| formula | space group | functional | result |
|---|---|---|---|
| Y₄Cu₂S | C2/m | r²SCAN | resistivity times mean free path along worst axis 58.1 ×10⁻¹⁶ Ω m² |
| Zn₃Sn₂O₇ | Cmc2₁ | HSE06 | computed least direct gap 2.99 eV; computed band gap with spin-orbit coupling 2.99 eV; computed least direct gap with spin-orbit coupling 2.99 eV |
| K₃SnCl₆ | R3̄ | r2SCAN+rVV10 | energy above hull 49 meV/atom; cohesive energy 3.27 eV/atom; density 2.46 g/cm³; formation energy with spin-orbit coupling -1.861 eV/atom |
| CdGa2TeSe3 | P1 | r2SCAN+rVV10 | electron mass (at 20° from a) 0.15 m_e; electron mass (at 19° from b) 0.16 m_e; electron mass (at 12° from the normal to the ab plane) 0.24 m_e |
| ScCoPtAl | F4̄3m | r²SCAN | bulk modulus 151 GPa |
| LaSc2Ir2 | I4/mmm | r²SCAN | mean interband ε2 from 800 to 2500 nm 33 |
| La₂InSn | Imma | r²SCAN | field gradient Vzz (La) 5.61 ×10²¹ V/m²; field gradient's asymmetry (La) 0.68; quadrupole coupling size (La) 28.0 MHz; highest NQR line (La) 5.69 MHz; field gradient Vzz (In) -14.7 ×10²¹ V/m²; field gradient's asymmetry (In) 0.72 |
| Mg₈RhPd₂ | Immm | r²SCAN | unscreened plasma energy of free electrons 5.49 eV; least unscreened plasma energy over polarisations 4.46 eV; lowest plasmon 12.26 eV; plasmonic quality −ε1/ε2 at 633 nm 0.83; sunlight absorbed by an opaque piece 30 %; daylight through a 10 nm film 35 % |